Calculated properties

- Ra$_3$Y$_4$O$_9$ (R-3): HSE06 calculated least direct gap 4.64 eV
- Y$_2$PtS (Cmcm), neutral S monovacancy ($\mathrm{V_{S}}$), S-rich: r2SCAN formation energy 4.9 eV
- MoCo (01-12) surface (R-3m): r2SCAN surface energy 3.0 J/m2
- CuMg2InS4 (I-42m): HSE06 formation energy -1.1 eV/atom
- HfSnO4 (Cmmm), (100) surface: r2SCAN ionization energy 7.7 eV
- ZrTaN (P4/nmm), no spin: r2SCAN+rVV10 volume 14 Å³/atom
- Ag$_{26}$ZnF$_{27}$ (110) surface (Fm-3m): r2SCAN work function 5.0 eV
- shandite-type Pd$_3$Pb$_2$S$_2$ (01-15) surface: RPBE work function 4.3 eV
- titanium dioxide(B): r2SCAN net magnetic moment 0.0 μB/atom
- Ba$_2$Pd$_7$ (R-3m): r2SCAN shear modulus 34 GPa, Young's modulus 91 GPa
- Sc3Si2 (P4/mbm): r2SCAN elongation of the equilibrium shape 1.01, flatness of the equilibrium shape 1, share of the equilibrium shape on its main form of face 34 %, mean surface energy of the equilibrium shape 1.47 J/m², formation energy of a 5 nm particle -0.547 eV per atom, sphericity of the equilibrium shape 0.97
- Rb2ZnSnTe4 (I-4): HSE06 calculated least direct gap 1.97 eV, calculated band gap with spin-orbit coupling 1.82 eV, density 4.44 g/cm³, energy above competing phases 17 meV/atom